formula & symmetry & case & functional & MLIP adsorption energy of CO at the MLIP-relaxed geometry, without DFT relaxation [eV] \\
\hline
BaNi2Si2 & Cmcm & (001) surface & learned potential, on a structure that it relaxed and DFT didn't & -0.49 \\